First-principles data

PET-OMat-S+D3(BJ) (machine-learned potential) predicts that MgSn2I3Br3 (P31m, #157) (superlattice, 1/1 stacking) has a Voigt–Reuss–Hill shear modulus of 9.30 GPa, a polycrystalline Young's modulus (Hill) of 24.91 GPa, an ω_max(Γ) of the simulation cell of 207.6 1/cm, a Voigt-Reuss-Hill Poisson ratio ν_VRH of 0.339, a vL (polycrystal) of 2.849 km s⁻¹ and a polycrystalline transverse sound velocity of 1.407 km s⁻¹. PBE+D3(BJ) predicts that a two-dimensional structure of PtClBr (bilayer, 180° twist, Br on top of Br) has a ⟨dNN⟩ of 2.562 Å and a centre-to-centre interlayer spacing of 5.290 Å. r2SCAN meta-GGA gives TiMo2RuC2 (Imm2, #44) an electronic density of states near the Fermi level (within about 0.4 eV) of 0.516 states/eV per atom. rVV10 predicts that ordered W0.5Mo0.5SeS (P3m1, #156) (superlattice, 4/4 stacking) has a mass density of 6.975 g/cc, a ⟨dNN⟩ of 2.505 Å, a lattice parameter a of 3.281 Å, a unit-cell edge length c of 25.63 Å, an average bond length from Se to its 3 closest atoms of 2.557 Å and an average bond length from S to its 3 closest atoms of 2.453 Å. PET-OMat-S (machine-learned potential) predicts that ordered NiSe0.5S0.5 (P-3m1, #164) (superlattice, 4/4 stacking) has a formation energy of -0.24 eV atom⁻¹. revPBE predicts that L10 NiPd (superlattice, 1/1 stacking) has a calculated energy gap of 0.00 eV. r2SCAN meta-GGA predicts that ordered Cd0.25Mg0.75Se0.5S0.5 (Pm, #6) (superlattice, 2/2 stacking) has a CBM effective mass of 0.23 m_0. DFT (PBEsol) gives a two-dimensional structure of Sb2SeTe2 (remark: doubtful) an ionization potential of 4.95 eV. DFT (PBEsol) gives Cr3Si-type V3Ni a calculated energy gap of 0.00 eV. When it is measured, the band gap is 0 eV (A15, a metal, no gap). SevenNet-0 (machine-learned potential) predicts that ordered Si0.5Ge0.5 (I-4m2, #119) (superlattice, 3/3 stacking) has a Voigt–Reuss–Hill shear modulus of 29.48 GPa and a polycrystalline Young's modulus (Hill) of 77.40 GPa. DFT (PBEsol) gives ordered LiCl0.5Br0.5 (Pmc2_1, #26) a mass density of 2.414 g/cc, a ⟨dNN⟩ of 2.394 Å, a lattice parameter a of 4.016 Å, a b-axis length of 6.940 Å, a unit-cell edge length c of 6.380 Å and an average bond length from Li to its 4 closest atoms of 2.438 Å. PET-MAD-S 1.6 (machine-learned potential) predicts that Cs4LiAgBi2 (C2/m) (1 + 1 superlattice) has a V/N of 44.4 A^3/atom. PET-MAD-S 1.6 (machine-learned potential) predicts that V2GaP (P63/mmc) has a bulk modulus K of 138 GPa. DFT (PBE) gives AgNi2In (P4/mmm, #123) an elastic constant C33 of 156.9 GPa, an elastic constant C44 of 81.57 GPa, an ω_max(Γ) of the simulation cell of 213.9 1/cm, a Voigt-Reuss-Hill Poisson ratio ν_VRH of 0.322, a vL (polycrystal) of 4.561 km s⁻¹ and a polycrystalline transverse sound velocity of 2.335 km s⁻¹. r2SCAN meta-GGA gives V2CAs (P63/mmc) a V/N of 11.8 A^3/atom. r2SCAN meta-GGA predicts that BiScO3 (R3m, #160) has a calculated energy gap of 3.27 eV. PET-OMAD-S (machine-learned potential) gives ordered Mg0.5Cd0.5Se0.5S0.5 (Pc, #7) (superlattice, 2/2 stacking) a V/N of 25.3 A^3/atom. DFT (PBEsol) predicts that Co2Pt2CuNi (Pmm2, #25) (superlattice, 1/1 stacking) has a mass density of 14.22 g/cc, a ⟨dNN⟩ of 2.545 Å, a lattice parameter a of 2.641 Å, a b-axis length of 3.590 Å, a unit-cell edge length c of 7.765 Å and an average bond length from Ni to its 12 closest atoms of 2.579 Å. r2SCAN meta-GGA predicts that Mn6AgZnCN (P4mm, #99) (superlattice, 1/1 stacking) has an electronic density of states near the Fermi level (within about 0.4 eV) of 0.358 states/eV per atom, a spin polarization near the Fermi level of -13.68 % and a largest single-site spin moment (m_max) of 3.109 Bohr magnetons. HSE06 hybrid DFT gives a two-dimensional structure of InS an ionization potential of 6.95 eV. rev-vdW-DF2 gives a two-dimensional structure of Ge2SbBiSe5 (bilayer, 180° twist, Se above subsurface Se) (remark: doubtful) an ionization potential of 5.26 eV. PBE+D3(BJ) predicts that a two-dimensional structure of SbBiSeTe2 (bilayer, parallel stacking, Te over Se) (remark: doubtful) has a CBM depth below vacuum of 4.43 eV. PBE+D3(BJ) gives a two-dimensional structure of ZrSeTe a calculated energy gap of 0.00 eV. DFT (PBEsol) gives CoPdNi2Ge2Si2 (Pm, #6) (superlattice, 1/1 stacking) an electronic density of states near the Fermi level (within about 0.4 eV) of 0.319 states/eV per atom.